Formula & Space group & Method & Result \\
\hline
Ca$_3$Mg & P6$_3$/mmc, hexagonal & DFT-LDA & E$_f$ -0.03 eV atom⁻¹ \\
CdBeSe2 & Cm & GGA-PBEsol & conduction-band effective mass 0.15 m_e \\